CFe₂RuZn in P4/mmm, #123, uniaxial [001] strain of +3.6%, laterally clamped
functional: mBEEF
DOS within ~0.2 eV of E_F: 0.632 states/eV per atom
degree of spin polarisation around E_F: -56.59 %
maximum local spin moment: 2.366 μ_B
strain energy per atom: 19.19 meV atom⁻¹
tension-positive uniaxial stress: 15.47 GPa

Cu₂PtTa in Pmmn, #59
functional: DFT-PBEsol
atomic volume: 13.8 A^3/atom

Al₃As₄Bi₂In₃ in Cm, #8, cell parameters taken from In₃Al₃As₄Sb₂
functional: DFT-r2SCAN
mean NN distance: 2.547 Å
avg. NN distance at the Bi site (4 neighbors): 2.727 Å

CaV3O8 in P21/m
functional: DFT-HSE06
maximum local spin moment: 0.985 μ_B